Calculated properties

Nb at the Zr position in monoclinic ZrO2 (defect charge of +1) was studied in r²SCAN, where its Bader charge of Zr (mean over 2 atoms 3.4 Å from the defect's centre) equals 2.67 e, its Bader charge of Zr (mean over 3 atoms 3.5 Å from the defect's centre) equals 2.66 e, its Bader charge of Zr (one atom 3.6 Å from the defect's centre) equals 2.67 e, its Bader charge of O (one atom 3.7 Å from the defect's centre) equals -1.30 e and its Bader charge of Zr (mean over 2 atoms 3.9 Å from the defect's centre) equals 2.67 e. a pair of neutral Ge and Br atoms in vacuum (classical trajectories on the repulsive branch of the lowest potential curve found, at the stated c.m. energy) was studied in scalar-relativistic MP2 (remark: not checked against measurements), where its momentum-transfer cross section (at 100 eV) equals 4.07 Å², its momentum-transfer cross section (at 300 eV) equals 2.49 Å² and its momentum-transfer cross section (at 1000 eV) equals 1.39 Å². Within r²SCAN, K interstitial in a-Ga2O3 (q = +1, mean over supercells) (remark: a learned potential made the glass) is found to have a Bader charge of K (at the transition state of migration) of 0.81 e, a net spin moment (at the transition state of migration) of 0 μB, a distance from K to its nearest atom (at the transition state of migration) of 2.41 Å and a strain energy of the glass (at the transition state of migration) of 2.90 eV. Within PBEsol on r2SCAN geometries, the coherent twin interface on the (111) plane in InSb (#216) (rotation twin, stretched 3% perpendicular to the twin plane, work against the corresponding constant stress counted) is found to have a step in an electron's potential energy across the fault (going towards the cation face) of -0.004 eV. wurtzite Al0.75Sc0.25N alloyed with B at 8.33% of the cation sites ((0001) film, +1% biaxial strain, Al32Sc12B4N48 SQS cell, homogeneous polarization switching via the h-BN-like structure) was studied in r2SCAN+rVV10, where its volume per cation site (at the transition state) equals 20.44 Å³, its c/a ratio (at the transition state) equals 1.390 and its theoretical band gap (at the transition state) equals 2.1 eV. gaseous YCl2(SMe2) (name: dichloro(dimethyl sulfide)yttrium) was studied in ωB97M-V//ωB97X-D3(BJ) (remark: not checked against measurements; a ground state's spin is unsure), where its adiabatic electron affinity (the anion is in loosely held pieces) equals 0.98 eV. the metathesis reaction ZrF4 + Al(C2H5)3 → Zr(C2H5)F3 + Al(C2H5)2F in the gas phase was studied in collision-limit rate theory on PW6B95-D3(BJ)//ωB97X-D3(BJ) (remark: not checked against measurements; no saddle was found, and the real rate may be far lower; the pair may be trapped as a complex), where its log10 of an upper bound on the rate constant in cm³ molecule⁻¹ s⁻¹ (100 °C, high-pressure limit) equals -9.9, its log10 of an upper bound on the rate constant in cm³ molecule⁻¹ s⁻¹ (200 °C, high-pressure limit) equals -9.7, its log10 of an upper bound on the rate constant in cm³ molecule⁻¹ s⁻¹ (300 °C, high-pressure limit) equals -9.6 and its log10 of an upper bound on the rate constant in cm³ molecule⁻¹ s⁻¹ (400 °C, high-pressure limit) equals -9.5. heavily doped β-Ga2O3 (C2/m) in which Ge occupies 1.67% of the Ga positions (N_Ge = 6.3×10²⁰ cm⁻³) (periodic neutral impurity centers of C_1h symmetry, 4 O in the first coordination shell, pristine r2SCAN lattice vectors, non-SOC calculation) was studied in r²SCAN (remark: not checked against measurements; another form is close in energy, and other methods may prefer it), where its Fermi level above the conduction band edge (undoped host with as many electrons in rigid bands) equals 0.838 eV and its density of states at the Fermi level (undoped host with as many electrons in rigid bands) equals 1.4e+21 per eV per cm³. Within PBEsol, La/N co-doped SrTiO3 perovskite (1 La replacing Sr and 1 N replacing O per 8 f.u.) (lowest-energy configuration found, zero stress, space group P1, pseudocubic axes a ≤ b ≤ c, single-domain response at 0 K and constant strain) (remark: the same calculation in r2SCAN+rVV10 missed its lab check; a very soft mode makes the permittivity uncertain along one axis; functionals disagree on whether it's polar; the cell is polar, so this may be a frozen ferroelectric's response; omits the quantum motion that keeps real SrTiO3 non-polar) is found to have a lowest principal static permittivity of 205, a middle principal static permittivity of 270 and a highest principal static permittivity of 402. Within rev-vdW-DF2, HfNBr2* → HfNBr* + Br* on Hf/N-terminated HfN(100) (remark: the program warned about an electronic state) is found to have a Hf-Br distance in the transition state (breaking bond) of 3.55 Å, a magnitude of the transition state's imaginary frequency (rigid slab) of 43 cm-1, a net Bader charge on the adsorbate in the transition state of -1.34 e and a zero-point correction to the forward barrier of -0.02 eV. the protolytic elimination of HCl from ZnCl2 + CH3OH to form Zn(CH3O)Cl in the gas phase was studied in collision-limit rate theory on PBE0-D3(BJ)//ωB97X-D3(BJ) (remark: the same calculation in ωB97M-V missed its lab check on rates; no saddle was found, and the real rate may be far lower), where its log10 of an upper bound on the rate constant in cm³ molecule⁻¹ s⁻¹ (100 °C, high-pressure limit) equals -22.7, its log10 of an upper bound on the rate constant in cm³ molecule⁻¹ s⁻¹ (200 °C, high-pressure limit) equals -19.8, its log10 of an upper bound on the rate constant in cm³ molecule⁻¹ s⁻¹ (300 °C, high-pressure limit) equals -17.9 and its log10 of an upper bound on the rate constant in cm³ molecule⁻¹ s⁻¹ (400 °C, high-pressure limit) equals -16.6. Within r2SCAN+rVV10, tetrakis(dimethylamido)hafnium adsorbed on amorphous Si3N4 bearing 4.3 fluorine atoms and 4.3 NH groups per square nanometer (in-plane cell area 1.16 nm²) (remark: one patch of a glass that a learned potential made; the slab has a lower form) is found to have a shortest distance from the molecule's N to the surface's Si of 1.96 Å, a shortest distance from the molecule's Hf to the surface's N of 2.38 Å, an elongation of the molecule's most stretched Hf-N bond on adsorption of 13 % and a net Bader charge of the adsorbed molecule of 0.04 e. The reaction Sc* + 3 F* + 2 HI(g) → Sc vacancy + ScFI2(g) + 2 HF(g) at a top Sc atom (originally bonded to 6 F) on ScF3 (100) facet at its site of sixfold coordination (1.62 nm² slab cell) was studied in HSE06-D3(BJ)//r2SCAN+rVV10 (remark: r2SCAN+rVV10 missed its lab check on which materials etch; includes a rearrangement of the surface; the vacancy's form may be peculiar to r2SCAN+rVV10), where its overall reaction energy per atom removed equals 5.29 eV. the gas-phase dissociation Ni(CO)2(NMe3) → Ni(CO)(NMe3) + CO was studied in PBE0-D3(BJ)//ωB97X-D3(BJ) (remark: not checked against measurements), where its bond dissociation energy at 0 K equals 1.29 eV. the elementary step Rh(CH2CHCH2)(CO)* → Rh(CH2CHCH2)* + CO* on RhAl(110) with mixed Al/Rh termination was studied in optB88-vdW//rev-vdW-DF2 (remark: the same calculation in rev-vdW-DF2 missed its lab check), where its activation barrier from the adsorbed reactant equals 0.75 eV. Within PBE0-D3(BJ) on r2SCAN+rVV10 geometries, the reaction Hf-O + H2O → Hf-OH + H-O of one molecule with one Hf-O bond in a-HfSiO4 (at one representative 2.24 Å Hf–O bond, attacked Hf coordinated by 6 O, leaving O by 1 Si and 2 Hf at 104° and 127° to that bond) (remark: barely checked against measurements; a learned potential made the glass; other bonds change too; probably about 0.2 eV too low, to judge by coupled cluster on molecules; the search is unsure in glasses with a metal; includes the molecule's move from another atom, where it may react more easily; the attacked bond doesn't fully break) is found to have an activation barrier (from the molecule's lowest state beside the bond) of 1.15 eV.